Within ωB97M-V//ωB97X-D3(BJ), gaseous Cr(CO)5(NCMe)⁻ (in loosely held pieces, anion of: (acetonitrile)pentacarbonylchromium) is found to have a spin multiplicity of the lowest electronic state of 2.

Within ωB97M-V//ωB97X-D3(BJ), gaseous W(CO)5(py)⁺ (cation of: pentacarbonyl(pyridine)tungsten) is found to have a spin multiplicity of the lowest electronic state of 2.

Within ωB97M-V//ωB97X-D3(BJ), gaseous Ir(OOH)Cl2 (remark: a ground state's spin is unsure) is found to have a spin multiplicity M of the ground electronic state of 3.

Within ωB97M-V//ωB97X-D3(BJ), gaseous Ru(OH)3F2 is found to have a spin multiplicity M of the ground electronic state of 2.

Within ωB97M-V//ωB97X-D3(BJ), gaseous WCl5(NMe3)⁻ (anion of: pentachloro(trimethylamine)tungsten) is found to have a spin multiplicity of the lowest electronic state of 3.

gaseous Ni(Me-amd)2 (name: bis(N,N'-dimethylacetamidinato)nickel) was studied in ωB97M-V//ωB97X-D3(BJ), where its spin multiplicity of the lowest electronic state equals 1.

Within ωB97M-V//ωB97X-D3(BJ), gaseous Ru(acac)2(NH2)2(CO) (acac: acetylacetonate) (remark: a species has a lower, rearranged form) is found to have a spin multiplicity M of the ground electronic state of 1.

Within ωB97M-V//ωB97X-D3(BJ), gaseous WBrCl4 is found to have a spin multiplicity M of the ground electronic state of 2.

gaseous Fe(acac)3 (name: tris(acetylacetonato)iron) was studied in ωB97M-V//ωB97X-D3(BJ), where its spin multiplicity of the lowest electronic state equals 6.

gaseous CrCp(NH2)⁺ (cation of: amido(cyclopentadienyl)chromium) was studied in ωB97M-V//ωB97X-D3(BJ), where its spin multiplicity of the lowest electronic state equals 4.

Within ωB97M-V//ωB97X-D3(BJ), gaseous W(CO)4(thf)⁺ (cation of: tetracarbonyl(tetrahydrofuran)tungsten) is found to have a spin multiplicity of the lowest electronic state of 2.